When an O atom (bonded to 3 In; 3.79 Å from the defect) at an O vacancy (charge 0; the missing O was bonded to 1 In and 2 Zn; nearest metals In at 1.7 Å, Zn at 1.7 Å, Zn at 2.9 Å, Ga at 3.1 Å and Ga at 3.3 Å) in reduced-density amorphous InGaZnO4 (ρ = 5.24 g cm⁻³) is calculated with LAK on r2SCAN geometries (remark: such values missed their lab check; a learned potential made the glass), the nuclear quadrupole coupling constant C_Q of ¹⁷O is 4.39 MHz.
We ran transition-state theory on HSE06-D3(BJ)//r2SCAN+rVV10 on the reaction O-WF5* + SiH4 → O-WHF4* + SiH3F (ligand swap with a co-reactant; following O-H* + WF6 → O-WF5* + HF; the grafted W is bonded to one O of the surface) on α-cristobalite SiO2(101) with 4.9 single silanols per nm² (1.63 nm² cell) (remark: not checked against measurements) and found that its log10 of the surface reaction rate constant in s⁻¹, starting from the adsorbed state, at 300 °C is 0.6 and its log10 of the surface reaction rate constant in s⁻¹, starting from the adsorbed state, at 400 °C is 2.1.